First-principles data

## free-standing ZrO₂ slab (parent phase: polar orthorhombic Pca21, orientation: (111), cation layers: 5), polar axis along c, each face with 4 extra O in peroxide form per 46 Å² surface cell
r²SCAN+rVV10 results
remark: not checked against measurements
polar displacement in the film's middle as a share of the bulk's (along the bulk's direction): 67 %
polar displacement of the cations relative to the anions in the film's middle (in-plane magnitude): 0.196 Å
polar displacement of the cations relative to the anions in the film's middle (toward the positive face): 0.058 Å

## TiO₂(101) (anatase, clean surface), ordered monolayer of the sulfonic acid C12H26O3S (R-SO3H → RSO3* + H*, R = dodecyl, H* on a surface anion), 2-molecule cell, 5.17 molecules/nm²
rev-vdW-DF2 results
number of gauche bonds in the tails: 0 per cell
mean number of bonds to the surface: 1 per molecule
mean bond length from the molecule's O to the surface's Ti: 1.98 Å

## few-layer MoSe₂ (N = 4, stacking order AbA BcB CbC BcB), stacking written from the bottom layer up, anion sites capitalized
optB86b-vdW results
remark: not checked against measurements
mean electrostatic potential at layer 2's atoms minus layer 1's (from the bottom): -41.5 mV
mean electrostatic potential at layer 3's atoms minus layer 2's (from the bottom): -1.7 mV
mean electrostatic potential at layer 4's atoms minus layer 3's (from the bottom): -8.9 mV

## amorphous InGaZnO₄ with a low mass density of 5.53 g cm⁻³, O atom (bonded to 4 Zn; to 5 Zn without the defect; 2.78 Å from the defect) at interstitial H (charge -1; as a hydroxyl; nearest metals Ga at 2.4 Å, Zn at 2.5 Å, Ga at 2.7 Å, In at 2.9 Å and Zn at 3.0 Å)
HSE06 on r²SCAN geometries results
remark: such values missed their lab check; a learned potential made the glass; metals trap two of the electrons, and in HSE06 such forms are almost never as stable as charge +1; includes a lasting rearrangement of the glass
quadrupole coupling C_Q of ¹⁷O: -2.82 MHz

## amorphous-phase Al₂SiO₅, one He atom, most stable site in a single supercell, center 2.96 Å from the nearest unperturbed host atom, shortest guest–host distance d(He–O) = 2.97 Å
PBE0-D3(BJ) on r²SCAN+rVV10 geometries results
remark: not checked against measurements; a learned potential made the glass
solution energy (from the free gas, negative if bound): -0.05 eV

## SiO₂/Si₀.₅Ge₀.₅(001) system with the in-plane lattice parameter fixed to that of Si, Ge atom (bonded to 1 B at 2.07 Å, 2 Si at 2.43 to 2.44 Å and 1 Ge at 2.44 Å; bonded to the added B; 2.0 Å into the Si0.5Ge0.5 from the interface) at a Si dangling bond (backed by two Si and one Ge, a centre of the Pb family) with B in place of the Si (charge -1; spin moment 1 μB; 1.1 Å into the Si0.5Ge0.5 from the interface) in a stack
HSE06 results
remark: one small model of the interface; the alloy is an ordered stand-in
intrinsic-atomic-orbital (IAO) charge of Ge (ground state): 0.04 e

## gas-phase dissociative electron attachment e⁻ + Se(OH)(OMe) → Se(OMe) + OH⁻
B2GP-PLYP-D3(BJ)//ωB97X-D3(BJ) results
remark: not checked against measurements
thermochemical threshold energy at 0 K: 1.07 eV

## amorphous In-Ga-Zn-O (In:Ga:Zn = 1:3:2), Zn atom (bonded to 4 O; 2.70 Å from the defect) at interstitial H (charge -1; as a hydroxyl; nearest metals Ga at 2.4 Å, Ga at 2.5 Å, Zn at 2.6 Å, Zn at 2.7 Å and In at 2.8 Å)
r2SCAN results
remark: such values missed their lab check; a learned potential made the glass; metals trap two of the electrons, and in HSE06 such forms are almost never as stable as charge +1
quadrupole coupling C_Q of ⁶⁷Zn: -29.3 MHz
field-gradient asymmetry η: 0.73

## the reactant complex of the gas-phase oxidative addition Ru(CH3)Cp(CO) + SiH2Cl2 → RuH(SiHCl2)(CH3)Cp(CO), singlet
ωB97M-V//ωB97X-D3(BJ) results
remark: not checked against measurements
enthalpy at 298 K relative to the separated reactants: -62.3 kJ/mol

## surface decomposition of C₂H₆* to C₂H₅* + H* on the Si termination of tetragonal-phase WSi₂(112)
optB88-vdW//rev-vdW-DF2 results
remark: not checked against measurements
reaction energy (each species adsorbed separately): -0.88 eV

## amorphous oxide of In and Ga in the atomic ratio 2:1, Ga atom (bonded to 5 O; 2.56 Å from the defect) at interstitial H (charge +1; as a hydroxyl; nearest metals Ga at 2.4 Å, In at 2.4 Å, Ga at 2.6 Å, Ga at 2.6 Å and In at 2.8 Å)
r2SCAN results
remark: not checked against measurements; a learned potential made the glass; includes a lasting rearrangement of the glass; without the cell's charged background, about 0.2 eV higher per unit of positive charge; with the core hole its sign may differ
initial-state Ga 1s binding-energy shift (relative to its element's mean in the defect-free film): -0.04 eV
initial-state Ga 1s binding-energy shift (relative to the same atom without the defect): 0.16 eV

## reaction TeOF₃(g) + e⁻ → TeOF₂⁻(g) + F(g)
r²SCAN-D4//ωB97X-D3(BJ) results
remark: not checked against measurements
thermochemical threshold energy at 0 K: -0.03 eV

## Al(C₂H₅)(acac)* decomposition to Al(C₂H₅)* and acac* over Al/Sc-terminated Al₃Sc(111), acac: acetylacetonate
harmonic transition-state theory on optB88-vdW//rev-vdW-DF2 results
remark: the same calculation in rev-vdW-DF2 missed its lab check on barriers; the saddle has no imaginary mode on a rigid slab
log10 of the forward rate constant in s⁻¹ (200 °C): 7.9
log10 of the forward rate constant in s⁻¹ (300 °C): 8.8
log10 of the forward rate constant in s⁻¹ (400 °C): 9.5
log10 of the backward rate constant in s⁻¹ (300 °C, per site at unit coverages): 8.8

## diamond cubic Si, Ta in an interstitial position, net magnetization 1 μB (q = 0), 0 μB (q = -1)
HSE06 results
mass-weighted displacement ΔQ between the charge states (0/-1): 1.02 amu^½ Å
largest displacement of an atom between the charge states (0/-1): 0.06 Å

## adsorbate-free Ru(0001), C atom (in C8H10O2Ru; bonded to 2 H, C and Ru; one of 2 alike) of the adsorbed product of the step Ru(dmbd)(CO)3 → Ru(dmbd)(CO)2* + CO* (dmbd = 2,3-dimethylbutadiene), surface concentration Γ = 0.99 nm⁻²
PBEsol ΔSCF on r²SCAN+rVV10 geometries results
remark: its lab check passed, but had no case like this; the product may have lower forms; a charge-transfer final state, so the main line may lie higher
core-level C 1s binding energy (from the Fermi level, calibrated to one measured line): 283.71 eV

## clean tungsten (110) surface, triethylaluminium adsorbed on a full inhibitor layer of aniline (bound by aniline → C6H6N* + ½ H2; 2.0 per nm²), less one molecule per cell,, 1.48 nm² periodic slab, gas held at 10 Pa
transition-state theory on r²SCAN+rVV10 results
remark: not checked against measurements; with estimated vibrations
log10 of the equilibrium fractional coverage by the intact molecule, ignoring reactions (250 °C): 0.0

## (010) 180° DW in polar Pca21-phase HfO₂, reversed tetragonal pattern, in-register polar layers, locally Pbca, under -2% biaxial strain across the polar axis
r2SCAN results
remark: not checked against measurements
wall energy: -69.7 mJ/m²
barrier for the whole wall to move one step (with oxygen staying in its cation tetrahedron): 505.1 mJ/m²
change in polarization across the wall (with oxygen staying in its cation tetrahedron): 117.5 μC/cm²

## the reaction cyclo[CH2CH2CH2CH2CH]* → cyclo[CH2CH2CH2CHCH]* + H* on Ir(211)
RPBE//rev-vdW-DF2 results
activation barrier from the adsorbed reactant: 0.04 eV

## ionizing collision of an electron with a free BFI molecule producing BF + I⁺ + 2e
B2GP-PLYP-D3(BJ)//ωB97X-D3(BJ) results
remark: not checked against measurements
thermochemical threshold energy at 0 K: 11.59 eV

## P-4m2 phase of Si₃Ge with antimony substituted for 2.08% of its silicon atoms (7.5×10²⁰ dopants per cm³), ordered alloy, periodic array of neutral dopants, site beside 2 Si and 2 Ge, at the undoped r2SCAN lattice, site symmetry mm2, no spin-orbit coupling
LAK on r²SCAN geometries results
remark: the same calculation in HSE06 missed its lab check; another form is close in energy, and other methods may prefer it
theoretical change in the band gap (undoped host with as many electrons in jellium): 0.003 eV

## orthorhombic Hf₂P in Pnnm, #58
rev-vdW-DF2 results
highest phonon frequency, without LO-TO splitting: 358 cm-1
zero-point energy: 0.034 eV/atom
vibrational entropy at 298 K per mole of formula units: 98.4 J/(mol K)

## Cu substituting for Ru at the Σ3 (111)[1-10] symmetric tilt grain boundary in CsCl-type RuAl, one solute atom per 0.62 nm²
PBEsol results
remark: not checked against measurements; the fracture surfaces are metastable
Rice-Wang change in the work of separation per solute atom (negative if embrittling) (solute at its most stable site on either fracture surface): -1.65 eV

## amorphous Si₃N₄ with 4.3 NH₂ and 4.3 NH per 100 Å² of surface, reaction [C2H3O2]* + Mo(NMe2)4 → NMe2* + [C2H3O2]Mo(NMe2)3 (Mo(NMe2)4 = tetrakis(dimethylamido)molybdenum) at a full inhibitor layer of acetic acid (bound by AcOH + NH2* → C2H3O2* + NH3; 4.3 per nm²), 1.16 nm² periodic slab, gas held at 10 Pa
transition-state theory on r²SCAN+rVV10 results
remark: not checked against measurements; its edge-sharing tetrahedra may be unusually reactive; one patch of a glass that a learned potential made; the slab has a lower form; with estimated vibrations
log10 of the prefactor of the reaction from the adsorbed state in s⁻¹ (250 °C): 12.0
log10 of the rate constant of the reaction from the adsorbed state in s⁻¹ (250 °C): -10.7

## adsorbate-free Pt(111), Cl atom (bonded to 3 Pt of the surface; one of 2 alike) of the adsorbed product of the step MoO2Cl* → MoO2* + Cl* (earlier: MoO2Cl2 dissociates at its bond to Cl), surface concentration Γ = 0.94 nm⁻²
RPBE ΔSCF on r²SCAN+rVV10 geometries results
remark: its lab check passed, but had no case like this; the program warned about the relaxation's electronic state; the product may have lower forms
core-level Cl 2p3/2 binding energy (from the Fermi level, calibrated to one measured line): 198.43 eV